When tetragonal Sn2O(SO4) in P-421c is calculated with DFT (r2SCAN), the electronic permittivity is 3.51, the ionic permittivity is 13.2, the refractive index is 1.87, the birefringence is 0.010, the reflectance below the gap is 0.093 and the electronic polarisability is 14.7 Å³ per formula unit. We ran r2SCAN and r2SCAN+rVV10 on wurtzite CdS in P63mc and found that its electronic permittivity is 5.39, its ionic permittivity is 3.33, its refractive index is 2.32, its birefringence is 0.014, its reflectance below the gap is 0.158 and its electronic polarisability is 7.10 Å³ per formula unit. In the lab, CdS (P63mc) shows an electronic permittivity of 5.2 (wurtzite, 298 K), a refractive index of 2.506 (greenockite, at 589 nm) and a size of the birefringence of 0.018 (single crystal, at 650 nm). When tetragonal Sr2CoSi2O7 in P-421m is calculated with r2SCAN+U and HSE06, the electronic permittivity is 2.80, the ionic permittivity is 5.46, the refractive index is 1.67, the birefringence is 0.023, the reflectance below the gap is 0.064 and the electronic polarisability is 14.9 Å³ per formula unit. When it is measured, the refractive index is 1.6766 (at 589 nm, greatest principal value). We ran hybrid DFT (HSE06) on TiW(PO4)3 in R3c and found that its electronic permittivity is 3.36, its refractive index is 1.83, its birefringence is 0.043, its reflectance below the gap is 0.086 and its electronic polarisability is 24.3 Å³ per formula unit. We ran hybrid DFT (HSE06) on triclinic Ag(C2H6N2S)(CN) in P-1 and found that its electronic permittivity is 3.06, its refractive index is 1.75, its birefringence is 0.258, its reflectance below the gap is 0.074 and its electronic polarisability is 15.1 Å³ per formula unit. When melilite-type Ba2FeGe2O7 is calculated with r2SCAN+U and HSE06, the electronic permittivity is 3.04, the ionic permittivity is 6.31, the refractive index is 1.74, the birefringence is 0.002, the reflectance below the gap is 0.073 and the electronic polarisability is 19.2 Å³ per formula unit. We ran r2SCAN and r2SCAN+rVV10 on orthorhombic PbCN2 in Pnma and found that its electronic permittivity is 5.75, its ionic permittivity is 30.2, its refractive index is 2.40, its birefringence is 0.661, its reflectance below the gap is 0.169 and its electronic polarisability is 9.08 Å³ per formula unit. When orthorhombic La3SiN4F in Pnma is calculated with DFT (r2SCAN), the electronic permittivity is 6.47, the ionic permittivity is 23.3, the refractive index is 2.54, the birefringence is 0.095, the reflectance below the gap is 0.190 and the electronic polarisability is 20.4 Å³ per formula unit.